DFT results

| formula | space group | system | method | remark | surface energy γ [J/m^2] | expt. |
|---|---|---|---|---|---|---|
| (110)-oriented Al4Sb2Te3 surface | Imm2 | - | r2SCAN+rVV10 | - | 0.57 | - |
| (40-1)-oriented Ba8Ga3 surface | C2/m | - | r2SCAN+rVV10 | - | 0.49 | - |
| (301)-oriented Ga2GeNi3Si3 surface | Cm | no spin | DFT (r2SCAN) | - | 1.23 | - |
| NbAsO4 | P21/c | (100) surface | r2SCAN+rVV10 | - | 0.27 | - |
| PbHf2O6 | P42/mnm | (111) surface | r2SCAN+rVV10 | may be polar | 1.61 | - |
| (111)-oriented B4FeTb surface | Pbam | - | DFT (r2SCAN) | - | 2.48 | - |
| (110)-oriented Ga29Ho15Sb surface | Cm | - | DFT (r2SCAN) | - | 1.28 | - |
| (001)-oriented Al7Ti5 surface | C2/m | - | DFT (r2SCAN) | - | 1.44 | - |
| (001)-oriented CaLi4O surface | I4/mmm | - | DFT (r2SCAN) | - | 0.45 | - |
| (10-11)-oriented GaHfO3 surface | P-31m | - | DFT (r2SCAN) | - | 0.91 | - |
| (10-10)-oriented alpha-CW surface | - | - | DFT (r2SCAN) | - | 3.96 | CW (P-6m2): mean surface energy 2.8 J/m² |
| (0001)-oriented C2GdKO6 surface | R-3 | - | DFT (r2SCAN) | - | 0.30 | - |